DFT results

compound & symmetry & system & method & remark & surface energy [J m-2] \\
\hline
K14Pb17O24 & P1 & (011) surface & r²SCAN & - & 0.36 \\
tetragonal BaLa$_2$Cu$_2$O$_7$(001) surface & I4/mmm, No. 139 & - & r²SCAN & may be polar & 0.97 \\